Computed values

Q: What does PBEsol ΔSCF on r²SCAN+rVV10 geometries give for a Cl atom (bonded to Si, and to 2 Hf of the surface; one of 2 alike) of intact adsorbed Si2Cl6 on pristine (001) facet of m-HfO₂ (surface coverage 0.95 nm⁻²) (remark: not checked against measurements; the surface is metastable, as it has a lower form; at best metastable, as a reacted form is lower)?
A: The core-level Cl 2p3/2 binding-energy shift (relative to Cl bonded to Si in gaseous Si2Cl6) is -1.67 eV.

Task: estimate the r²SCAN ΔSCF on r²SCAN+rVV10 geometries result for a Cl atom (bonded to Ti) of intact adsorbed TiCl4 on bare monoclinic ZrO2(-111) (coverage 0.75 per nm²) (remark: not checked against measurements).
Answer: core-level Cl 2p3/2 binding-energy shift (relative to Cl bonded to Ti in gaseous TiCl4) -1.86 eV, initial-state part of the Cl 2p3/2 shift (relative to Cl bonded to Ti in gaseous TiCl4) -0.70 eV and final-state (screening) part of the Cl 2p3/2 shift (relative to Cl bonded to Ti in gaseous TiCl4) -1.16 eV

Q: What does r²SCAN ΔSCF on r²SCAN+rVV10 geometries give for a Cl atom (in Cl3Si; bonded to Si; one of 3 alike) of the adsorbed product of the step SiCl3* → SiCl2* + Cl* (earlier: Si2Cl6 dissociates at its bond to SiCl3; SiCl3 = trichlorosilyl) on clean β-Si₃N₄(0001) surface (surface coverage 0.67 nm⁻²) (remark: not checked against measurements; the surface is metastable, as it has a lower form; the product may have lower forms)?
A: The core-level Cl 2p3/2 binding-energy shift (relative to Cl bonded to Si in gaseous Si2Cl6) is -1.88 eV, the initial-state part of the Cl 2p3/2 shift (relative to Cl bonded to Si in gaseous Si2Cl6) is -0.86 eV and the final-state (screening) part of the Cl 2p3/2 shift (relative to Cl bonded to Si in gaseous Si2Cl6) is -1.02 eV.

Task: estimate the PBEsol ΔSCF on r²SCAN+rVV10 geometries result for a Cl atom (bonded to Al; one of 3 alike) of intact adsorbed AlCl3 on α-cristobalite SiO2(101) with 4.9 Si-H per nm² (coverage 0.61 per nm²) (remark: not checked against measurements).
Answer: core-level Cl 2p3/2 binding-energy shift (relative to Cl bonded to Al in gaseous AlCl3) -2.04 eV

Q: What does PBEsol ΔSCF on r²SCAN+rVV10 geometries give for a Cl atom (in ClH2Si; bonded to Si; accepting an H bond from O) of reacted SiH2Cl2 (split into ClH3OSi (with OH from the slab, with no bond to the surface) and Cl (on Al)) on hydroxylated α-Al₂O₃(0001) surface with 5.1 terminal and 5.1 bridging OH groups per nm² (surface coverage 0.73 nm⁻²) (remark: not checked against measurements; other products may be lower)?
A: The core-level Cl 2p3/2 binding-energy shift (relative to Cl bonded to Si in gaseous SiH2Cl2) is -1.25 eV.